At the r²SCAN level, C_O in monoclinic hafnium dioxide (charge +4, on the O site with 3 Hf at 2.04 to 2.14 Å, atom: Hf with 6 O at 2.07 to 2.22 Å and 1 C at 2.38 Å, 2.2 Å from the defect) shows a ground-state Bader charge of Hf of 2.60 e and a Δq_Bader(Hf) relative to the pristine bulk of -0.05 e.